Simulation summary

According to PET-OMAD-S (machine-learned potential), YCu6Al6 (Immm, orthorhombic) has a formation energy from the elements of -0.37 eV atom⁻¹.
At the PBE level, KNaVF6 (F-43m, cubic) (remark: doubtful: it includes the strain energy of another functional's geometry) shows a formation energy from the elements of -2.91 eV atom⁻¹.
At the rev-vdW-DF2 level, CrPtS4 (P2/m, monoclinic) shows a formation energy from the elements of -0.54 eV atom⁻¹.
According to PBE, KLi2PS4 (I-42m, tetragonal) has a formation energy from the elements of -0.98 eV atom⁻¹.
At the PBE level, Tl2ZnSiS4 (C2/m, monoclinic) shows a formation energy from the elements of -0.43 eV atom⁻¹.
According to PBE+D3(BJ), ordered ReS0.5Se1.5 (P3m1, trigonal) has a formation energy from the elements of -0.17 eV atom⁻¹.
According to PBEsol, InB3Sb4 (P-43m, cubic) has a formation energy from the elements of 0.52 eV atom⁻¹.
According to PET-OMAD-S (machine-learned potential), In2AlBP4 (Cm, monoclinic) has a formation energy from the elements of -0.11 eV atom⁻¹.
At the PBEsol level, SnSiO4 (I-4) shows a formation energy from the elements of -2.11 eV atom⁻¹.
According to WC, TiMoCoAl (Pmmm, orthorhombic) has a formation energy from the elements of -0.27 eV atom⁻¹.
According to PET-OMAD-S (machine-learned potential), TaWSi4 (Cmmm) has a formation energy from the elements of -0.46 eV atom⁻¹.
At the PW91 level, PbSrF4 (R-3m, rhombohedral) shows a formation energy from the elements of -3.17 eV atom⁻¹.
According to PBE, Sm2Co2Pd (Pmc2_1, orthorhombic) has a formation energy from the elements of -0.26 eV atom⁻¹.
According to PBE+D3(BJ), NbW3S5Se3 (Pm, monoclinic) has a formation energy from the elements of -0.85 eV atom⁻¹.
According to PBEsol, ZrGeSi4N8 (Pm, monoclinic) has a formation energy from the elements of -0.99 eV atom⁻¹.
In experiments on CuGa2O4 (Fd-3m), the formation enthalpy is -1228 kJ/mol, or -1.8182 eV/atom (298 K). At the PBEsol level, spinel CuGa2O4 (Fd-3m) (remark: doubtful: it includes the strain energy of another functional's geometry) shows a formation energy from the elements of -1.51 eV atom⁻¹.
According to PBEsol, HfZrTiS6 (P3m1, trigonal) has a formation energy from the elements of -1.24 eV atom⁻¹.
At the LDA level, BiSbSe3 (Cm) (remark: doubtful: it includes the strain energy of another functional's geometry) shows a formation energy from the elements of -0.25 eV atom⁻¹.
At the r²SCAN level, Co3IrSi4 (R3, rhombohedral) (remark: doubtful: it includes the strain energy of another functional's geometry) shows a formation energy from the elements of -0.50 eV atom⁻¹.
According to SevenNet-0 (machine-learned potential), AgLaO2 (I4_1/amd, tetragonal) has a formation energy from the elements of -2.13 eV atom⁻¹.
According to MACE-MPA-0 (machine-learned potential), ZrMoP (P-62m) has a formation energy from the elements of -1.00 eV atom⁻¹.
As measured, TiSi (Pnma) has a formation enthalpy of -159 kJ/mol, or -0.824 eV/atom. At the RPBE level, TiSi (Fm-3m) shows a formation energy from the elements of -0.41 eV atom⁻¹.
At the PBE level, Ag6STeCl2 (C2) shows a formation energy from the elements of -0.20 eV atom⁻¹.
At the PBE level, Nb4Te3 (R-3m, rhombohedral) (remark: doubtful: it includes the strain energy of another functional's geometry) shows a formation energy from the elements of 0.15 eV atom⁻¹.